Simulation summary

columbite-type magnesium niobate (ion: O, by: vacancy, directions: 3) was studied in a learned potential (on structures that it relaxed and DFT didn't), where its activation energy for oxygen migration in all three dimensions by the vacancy mechanism, from a machine-learned interatomic potential equals 1.84 eV.

rhombohedral barium hafnium oxide (Ba₂Hf₇O₁₆) in R-3 (ion: O, by: vacancy, directions: 3) was studied in a learned potential (on structures that it relaxed and DFT didn't), where its activation energy for oxygen migration in all three dimensions by the vacancy mechanism, from a machine-learned interatomic potential equals 2.80 eV.

Ga2Al4O9 in P-3c1 (ion: O, by: vacancy, directions: 3) was studied in a learned potential (on structures that it relaxed and DFT didn't), where its activation energy for oxygen migration in all three dimensions by the vacancy mechanism, from a machine-learned interatomic potential equals 1.83 eV.